DFT results

| crystal | symmetry | system | functional | remark | formation energy [eV] |
|---|---|---|---|---|---|
| orthorhombic intermetallic Ta₃Mo | Pmma, no. 51 | neutral tantalum vacancy defect (site 2 of 3), in the molybdenum-rich limit, using a cell of 32 atoms | SCAN+rVV10 | doubtful: it includes the strain energy of another functional's geometry | 3.59 |